HSEsol predicts that an isolated sheet of Li2HfBr6 (#162) (2 layers) has a calculated bandgap energy of 4.43 eV.

r²SCAN gives ScPtSn (F-43m) a calculated bandgap energy of 0.00 eV.

HSE06 predicts that the (010) surface of ZnWO4 (P21/c) (11.7 Å film) (remark: doubtful: the cells may differ in a second way, such as a distortion that only some of them made, so their differences needn't come from the stated change) has a calculated bandgap energy of 3.95 eV.

PBEsol+DMFT predicts that Pt3Ni2Al (#65) has a calculated bandgap energy of 0.00 eV.

HSE06 gives Ba2IrCuS6 (#87) a calculated bandgap energy of 1.17 eV.

HSE06 gives the HfTiS4(100) surface (#4) (11.6 Å film) a calculated bandgap energy of 1.34 eV.

HSE06 gives a (110) slab of Y5PdTe4 (about 13 Å thick (on the ordered crystal's own axes), with S for the outermost Te) a calculated bandgap energy of 0.00 eV.

WC gives the V3Ru4Zn(11-20) surface (#166) (10.5 Å film) a calculated bandgap energy of 0.00 eV.

HSE06 predicts that the (001) surface of Pb5SSe4 (I4/m) (12.1 Å film) has a calculated bandgap energy of 1.70 eV.

r2SCAN+SOC gives Ca6Pd5Ag (#65) a calculated bandgap energy of 0.00 eV.

PBEsol gives the Ti2Co3Si(10-10) surface (#194) (8.3 Å film) a calculated bandgap energy of 0.00 eV.

LDA gives Ca4NiS6 (#167) a calculated bandgap energy of 0.35 eV.

MS-B86bl predicts that RuPdSb (#216) has a calculated bandgap energy of 0.00 eV.

LDA gives the L21 ScPt2In(110) surface (11.5 Å film) a calculated bandgap energy of 0.00 eV.

r²SCAN predicts that the (100) surface of BaFe2Se4 (I4/m) (3.8 Å film) has a calculated bandgap energy of 0.00 eV.

HSE06 gives BaYIn2 (#123) a calculated bandgap energy of 0.00 eV.

HISS gives the perovskite YGaO3(100) surface (5.5 Å film) a calculated bandgap energy of 4.97 eV.

HSE06 gives the (11-20) surface of Sr2CuSi (R3m) (6.2 Å film) a calculated bandgap energy of 0.00 eV.

WC predicts that Sc5RhGa4 (#123) has a calculated bandgap energy of 0.00 eV.

HISS predicts that a (11-20) slab of Zr3O (about 11 Å thick) has a calculated bandgap energy of 0.00 eV.

HISS gives Ga2PBi (#122) a calculated bandgap energy of 0.77 eV.

r²SCAN gives the Ag2Al(100) surface (#12) (14.8 Å film) a calculated bandgap energy of 0.00 eV.

HSE06 predicts that the GeSiC(100) surface (#119) (6.6 Å film) has a calculated bandgap energy of 0.00 eV.

HSE06 gives the Hf4NiSi(101) surface (#124) (6.0 Å film) a calculated bandgap energy of 0.00 eV.

HISS predicts that Pt3AuSb8 (#148) has a calculated bandgap energy of 0.00 eV.

PBEsol gives silver(III) oxide (Ag2O3) (#43) a calculated bandgap energy of 0.44 eV.

HISS gives a (100) film of Rb2AuCuTe2 (about 8 Å thick (on the ordered crystal's own axes)) a calculated bandgap energy of 2.41 eV.

optB88-vdW predicts that the (11-20) surface of CsAuF6 (R-3) (8.0 Å film) has a calculated bandgap energy of 2.28 eV.

HSE06 gives the Ge5Te6(110) surface (#12) (17.5 Å film) (remark: doubtful: the cells may differ in a second way, such as a distortion that only some of them made, so their differences needn't come from the stated change) a calculated bandgap energy of 0.00 eV.

HSEsol gives the Hf4RuZn3(110) surface (#123) (11.5 Å film) a calculated bandgap energy of 0.00 eV.

HISS predicts that the (110) surface of MgSc3Ru2 (P4/mmm) (9.1 Å film) has a calculated bandgap energy of 0.00 eV.

HSE06 predicts that a (100)-oriented surface of cobalt diselenide (CoSe2) (#12) (8.8 Å film) has a calculated bandgap energy of 0.00 eV. Experiment gives bulk CoSe2 (phase not stated) a band gap of 0 eV (a metal, no gap).